an O vacancy holding one H in amorphous In-Ga-Zn oxide (In:Ga:Zn = 3:1:1), mean over 4 sites with 2 In + 2 Zn around the site by hybrid DFT (HSE06) (remark: a learned potential made the glass; not checked against measurements; the RPA puts such levels lower in energy; leaves out sites that trap nothing; some of its traps are shallow in r2SCAN, and may ionise in a larger cell) → transition level (+/-) below E_c -1.03 eV, energy separation E_C − E_T for the +1/-1 transition, each charge state having made any downhill hop -1.12 eV
β-Si3N4(0001) slab terminated by 6.0 NH2 and 6.0 NH per square nanometer of surface, intact adsorbed GaCl3, θ = 0.67 nm⁻² by r2SCAN on r2SCAN+rVV10 geometries → vacuum-level shift upon adsorption (vs. the adsorbate-free surface) 1.41 eV
gaseous SiOF2, name: difluorooxosilicon by ωB97M-V//ωB97X-D3(BJ) → O 2p contribution to the hole orbital after ionisation without geometry relaxation 87 %, Si 3p contribution to the hole orbital after ionisation without geometry relaxation 6 %, rms radius of the orbital vacated by ionization without geometry relaxation 1.0 Å
loss of one H atom from adsorbed HCOOH to the Ru(10-11) surface, leaving COOH* and H* by RPBE//rev-vdW-DF2 (remark: not checked against measurements) → reaction energy at infinite separation of the adsorbed species -0.85 eV
gaseous dmp, name: 3-dimethylaminopropyl radical by ωB97M-V without VV10//ωB97X-D3(BJ) → μ 0.82 D
amorphous ternary oxide containing indium and zinc in a mole ratio of 1 to 5, O atom (bonded to 1 In and 3 Zn; 3.28 Å from the defect) at an O vacancy (charge +2; the missing O was bonded to 2 In and 2 Zn; nearest metals In at 1.8 Å, Zn at 2.2 Å, Zn at 2.5 Å, In at 2.9 Å and Zn at 3.2 Å) by DFT (r2SCAN) (remark: not checked against measurements; a learned potential made the glass; without the cell's charged background, about 0.2 eV higher per unit of positive charge; with the core hole its sign may differ) → O 1s XPS binding energy shift (initial-state approximation) referenced to the mean of all O sites in the defect-free film -0.39 eV, initial-state O 1s core-level binding energy shift relative to the same atom in the defect-free structure -0.14 eV
bare Si(100), with buckled dimers (p(2×2)), C atom (bonded to 2 H and C, and to Si of the surface; one of 2 alike) of intact adsorbed C2H4, coverage 0.85 per nm² by HSE06 ΔSCF on r2SCAN+rVV10 geometries (remark: not checked against measurements) → C 1s XPS chemical shift referenced to the C atom bonded to C and 2 H in the free C2H4 molecule -1.98 eV
vanadium on B's site in free-standing monolayer h-BN by r2SCAN+rVV10 (remark: depends on the cell's size; not checked against measurements) → E^f[X⁰] with bcc V and α-B as reference states 4.48 eV
the gas-phase dissociative ionization e⁻ + ClF2 → ClF + F⁺ + 2 e⁻ by B2GP-PLYP-D3(BJ)//ωB97X-D3(BJ) (remark: not checked against measurements) → 0 K thermochemical threshold energy 18.06 eV
SiO2(101) surface in the α-cristobalite phase with a silanol number of 4.9 OH/nm² (single silanols), etch step (*O)SiF3 + CHF3(g) → *OCHF2 + SiF4(g) (CHF3 breaking the last Si-O back bond; once the site has reacted with 2 HF), periodic slab with a lateral area of 1.63 nm² by transition-state theory on rev-vdW-DF2//r2SCAN+rVV10 (remark: r2SCAN+rVV10 missed its lab check on barriers) → log10(r/s⁻¹) for barrier crossing per vacant site from the gas at 1 Torr and 25 °C -37.2, log10(r/s⁻¹) for barrier crossing per vacant site from the gas at 1 Torr and 250 °C -21.4, log10(r/s⁻¹) for barrier crossing per vacant site from the gas at 1 Torr and 600 °C -12.7, log10 of the rate constant in s⁻¹ for reaction from the adsorbed state at 25 °C -31.4, log10 of the rate constant in s⁻¹ for reaction from the adsorbed state at 250 °C -13.7, log10 of the rate constant in s⁻¹ for reaction from the adsorbed state at 600 °C -4.2
interstitial C atom beneath the W(110) surface, energetically most favourable site up to 2.15 Å into the slab, at 1.8 C atoms per square nanometre by rev-vdW-DF2 (remark: this method missed its lab check on pure metals) → absorption energy E_abs (C from gaseous CH4 minus 2 H2, negative values exothermic) 2.06 eV, E − E(C on surface) 1.20 eV
the gas-phase dissociative ionization e⁻ + GaCl(OH) → GaCl + OH⁺ + 2 e⁻ by PBE0-D3(BJ)//ωB97X-D3(BJ) (remark: not checked against measurements) → 0 K thermochemical threshold energy 14.99 eV
SiO2 on strained Si0.75Ge0.25(110) lattice-matched in plane to Si, Si atom (bonded to 1 H at 1.49 Å and 3 Si at 2.28 to 2.33 Å; bonded to the added H; 1.0 Å into the Si0.75Ge0.25 from the interface) at interstitial H (charge -1; at the interface) in a stack by PBEsol ΔSCF on HSE06 geometries (remark: atoms' shifts narrowly missed their lab check; one small model of the interface; the frozen core made Si's shifts 12% too large in test molecules) → Si 2p BE shift (reference: mean line position inside defect-free Si0.75Ge0.25) -0.76 eV, initial-state term of the Si 2p XPS chemical shift, measured from the mean peak position within the Si0.75Ge0.25 layer of the defect-free model -1.09 eV, Si 2p core-level shift due to final-state screening, measured from the interior average of the Si0.75Ge0.25 with the defect absent 0.33 eV
alpha-alumina in R-3c, N–Ge defect pair (N_O–Ge_Al), net charge 0 e by DFT (r2SCAN) (remark: such values missed their lab check) → initial-state O 1s BE shift vs. pristine bulk (one atom, 2.2 Å from defect center) 0.23 eV, initial-state O 1s core-level binding-energy shift relative to the perfect crystal (single atom 2.3 Å from the defect center, lower value of the 2 inequivalent sites at that distance) 0.34 eV, initial-state ΔE_B(O 1s) w.r.t. perfect crystal (avg. of 2 atoms at r = 2.3 Å from defect center, higher-valued of 2 site types at this r) 0.66 eV, initial-state O 1s BE shift vs. pristine bulk (one atom, 2.8 Å from defect center) -0.24 eV, initial-state O 1s BE shift vs. pristine bulk (one atom, 2.9 Å from defect center) 0.45 eV, initial-state contribution to the O 1s XPS binding-energy shift from the pristine crystal, averaged over 2 atoms 3.0 Å from the defect centre -0.09 eV
polar orthorhombic (Pca21) Hf0.25Zr0.75O2 with Ge on 3.12% of the cation sites, stress-free, one quasi-random Zr24Hf7GeO64 cell, single domain, axis 1 the long one and 3 along the polarization as counted from fluorite by r2SCAN+rVV10 (remark: not checked against measurements) → elastic tensor component C11 353 GPa, elastic tensor component C22 388 GPa, elastic tensor component C33 384 GPa, elastic tensor component C23 129 GPa, elastic tensor component C13 106 GPa, elastic tensor component C12 135 GPa
hydroxylated monoclinic ZrO2(-111), with 4.5 bridging OH per nm², reaction O-H* + Ru(tmm)(CO)3 → O-Ru(CO)3(tmm·H)* (Ru(tmm)(CO)3 = tricarbonyl(trimethylenemethane)ruthenium) at a full inhibitor layer of butylphosphonic acid (bound by BuPO3H2 + OH* → PC4H10O3* + H2O; 4.5 per nm²), 1.33 nm² cell by r2SCAN+rVV10 (remark: not checked against measurements; a structure isn't fully relaxed; from a constrained structure, not a true saddle; other bonds change too; the reference layer relaxed to a lower form) → saddle-point energy relative to the isolated reactants 6.62 eV, activation energy E_a referenced to the adsorbed state 7.23 eV, change in transition-state energy on inhibition, inhibited minus uninhibited, most favourable site on each surface 6.40 eV